{"compound": "slab model of the monoclinic Hf0.5Zr0.5O2 (110) surface (P21/c, free-standing, 8 cation layers)", "system": "alternating Hf/Zr layers, coverage of 2 H2O per 38 Å² surface cell on each side", "method": "r²SCAN+rVV10", "remark": "not checked against measurements", "mean cation q_Bader (cation layer 1 from the surface, two-face average) [e]": 2.65, "mean cation q_Bader (cation layer 2 from the surface, two-face average) [e]": 2.67, "mean cation q_Bader (cation layer 3 from the surface, two-face average) [e]": 2.66, "mean cation q_Bader (cation layer 4 from the surface, two-face average) [e]": 2.66}
{"compound": "reaction Rh(acac)3* → Rh(acac)2* + acac* on Rh(111) precovered with 2.5 CH3 per nm²", "system": "1.57 nm² cell, acac: acetylacetonate", "method": "RPBE//rev-vdW-DF2", "remark": "the layer rearranges into a higher form than its reference, and a lower one may exist; the search may have missed a lower arrangement of the layer; DFT didn't follow the whole path; the saddle is mainly another motion than the bond's breaking; the clean surface's value is doubtful", "difference in gas-referenced transition-state energy between the covered and clean surfaces (covered − clean) [eV]": 0.45}
{"compound": "gas-phase reaction BiFCl2 → BiCl2 + F", "method": "ωB97M-V//PBE0-D3(BJ)", "remark": "not checked against measurements", "ΔH_diss(298 K) of the bond [kJ mol⁻¹]": 398.4, "reaction free energy at 298 K and 1 bar [kJ mol⁻¹]": 359, "reaction free energy at 500 K and 1 bar [kJ mol⁻¹]": 333, "reaction free energy at 700 K and 1 bar [kJ mol⁻¹]": 306}
{"compound": "polar Pca2₁ phase of Hf0.5Zr0.5O2 with 9.38 cat.% Be and compensating vacancies on 4.69% of O sites", "system": "stress-free, one Zr15Hf14Be3O61 SQS, monodomain, 1 = long axis, 3 = polarization direction with fluorite as the nonpolar reference", "method": "DFT (LDA)", "remark": "not checked against measurements", "C44 [GPa]": 71, "C55 [GPa]": 79, "C66 [GPa]": 94}
{"compound": "wurtzite Al0.75Sc0.25N with La on 16.7% of the cation sites", "system": "stress-free, one quasi-random Al28Sc12La8N48 cell", "method": "DFT (LDA)", "static dielectric constant perpendicular to c at fixed strain": 13.31, "static dielectric constant along c at fixed strain": 16.69}
{"compound": "SiC", "space_group": "F-43m", "system": "recoiling C atom, bonded to 4 Si, 184-atom cell at 0 K, kicked about 3° off [111], 68° from pointing at a bonded neighbour, on a line that passes 1.6 Å from the Si atom 3.2 Å ahead", "method": "r²SCAN molecular dynamics", "remark": "not checked against measurements; from the kinematics of one head-on collision with a free atom", "minimum xenon ion kinetic energy to reach the recoil threshold for any stable defect [eV]": 64.1, "threshold electron energy for any lasting knock-on damage [keV]": 98.4}
{"compound": "the reaction SiFI2* → SiFI* + I* on Si-terminated hexagonal MoSi2(10-11)", "method": "r²SCAN+rVV10//rev-vdW-DF2", "remark": "the same calculation in rev-vdW-DF2 missed its lab check; an adsorbate has partly split; the surface itself rearranges", "energy barrier for the surface reaction from the adsorbed initial state [eV]": 0.10}
{"compound": "Si(110), with one H on each top Si atom", "system": "etch step (*Si)(*SiH)2SiH + HCl(g) → (*SiH)2SiHCl + *SiH (HCl breaking the Si-Si back bond), 1.25 nm² cell", "method": "HSE06-D3(BJ)//r²SCAN+rVV10", "remark": "not checked against measurements", "energy change on adsorption of the intact reactant (negative if bound) [eV]": -0.17, "ΔE (separated reactants → product) [eV]": -0.32}
{"compound": "α-quartz silica", "space_group": "P3221, No. 154", "system": "substitutional Cu on the Si site (Cu_Si), charge -1, spin 1, about C2 symmetry, nucleus: O with 2 Si at 1.60 to 1.62 Å, 4.33 Å from the atom with the most spin, mean of 2 alike", "method": "r²SCAN on HSE06 geometries", "remark": "in a test radical the isotropic part was over 25% off the all-electron value", "¹⁷O isotropic hyperfine coupling constant [MHz]": -3.76, "A_dip(¹⁷O) (A∥ = A_iso + 2A_dip) [MHz]": -0.88}
{"compound": "CaIn", "space_group": "I4/mmm", "system": "r2SCAN structure", "method": "HSE06 + Boltzmann transport with a constant mean free path", "remark": "the same calculation in r2SCAN missed its lab check; a component's sign depends on the scattering that is assumed; so anisotropic that a polycrystal's value can lie far from the mean", "ordinary Hall effect (OHE) coefficient in a weak a-axis magnetic field at 295 K (negative for electrons) [×10⁻¹⁰ m³/C]": 2.98, "initial slope dρ_H/dB of the ordinary Hall resistivity at 295 K for B ∥ c (negative if electron-like) [×10⁻¹⁰ m³/C]": 4.98, "ordinary Hall effect (OHE) coefficient averaged over orientations at 295 K (weak field, negative for electrons) [×10⁻¹⁰ m³/C]": 3.65}
{"compound": "amorphous InGaZnO4 with a low mass density of 4.75 g cm⁻³", "system": "O atom (bonded to 1 In, 1 Ga and 1 Zn; 3.98 Å from the defect) at an O vacancy holding one H (charge +1; as H on metal; the missing O was bonded to 2 In, 1 Ga and 1 Zn; nearest metals Ga at 2.0 Å, In at 2.0 Å, In at 2.5 Å, Zn at 2.8 Å and Zn at 3.5 Å)", "method": "LAK on r²SCAN geometries", "remark": "such values missed their lab check; a learned potential made the glass", "NQCC C_Q for ¹⁷O [MHz]": 4.50}
{"compound": "a-In-Zn-O (cation ratio In:Zn = 1:2)", "system": "In atom (neighbours O at 2.14, 2.17, 2.19, 2.24, 2.25 and 2.36 Å; nearest metal In at 3.13 Å; 2.77 Å from the defect) at interstitial H (charge +1; as a hydroxyl; nearest metals Zn at 2.3 Å, Zn at 2.4 Å, In at 2.4 Å, Zn at 2.4 Å and In at 2.8 Å)", "method": "LAK on r²SCAN geometries", "remark": "such values missed their lab check, which had only other elements; a learned potential made the glass; the sign means little, as η is near 1", "¹¹⁵In nuclear quadrupole coupling constant (C_Q) [MHz]": 156, "η_Q": 0.94}
{"compound": "Al-doped monoclinic HfO2 (P21/c) with Al on 6.25% of cation sites and charge-compensating vacancies on 1.56% of O sites", "system": "stress-free, Hf30Al2O63 SQS supercell, one configuration", "method": "r²SCAN+rVV10", "ρ [g/cm³]": 9.788, "effective polar phonon frequency [cm-1]": 346}
{"compound": "clean copper (111) surface", "system": "(cyclopentadienyl)tris(dimethylamido)hafnium adsorbed on a full inhibitor layer of benzenethiol (bound by PhSH → C6H5S* + ½ H2; 5.4 per nm²), less one molecule per cell,, in-plane cell area 1.48 nm²", "method": "optB88-vdW//r²SCAN+rVV10", "remark": "not checked against measurements", "adsorption energy for molecular (undissociated) adsorption, negative if favorable [eV]": -0.87}
{"compound": "regular Si-O bond near the interface of SiO2 on Si0.75Ge0.25(001) strained to Si", "system": "0.6 Å into the Si0.75Ge0.25 from interface 1, total charge 0, reaction: Si-O + H2 → Si-H + H-O", "method": "RPBE", "remark": "one path at one site in one model; not checked against measurements", "reverse barrier [eV]": 0.52}
{"compound": "amorphous In-Ga oxide (In:Ga = 1:1)", "system": "In atom (neighbours O at 2.06, 2.11, 2.14, 2.23, 2.29 and 2.40 Å; nearest metal Ga at 2.99 Å; 5.51 Å from the defect) at an O vacancy (charge +1; the missing O was bonded to 2 In and 1 Ga; nearest metals In at 2.0 Å, Ga at 3.1 Å, In at 3.1 Å, Ga at 3.2 Å and Ga at 3.2 Å)", "method": "LAK on r²SCAN geometries", "remark": "a learned potential made the glass; this form is never the stable one in HSE06", "s-channel spin population in the atom's projector augmented-wave sphere [electrons]": 0.001, "p-orbital spin population in the atom's PAW sphere [electrons]": 0.001, "net spin of d character in the atom's projector augmented-wave sphere [electrons]": 0.001}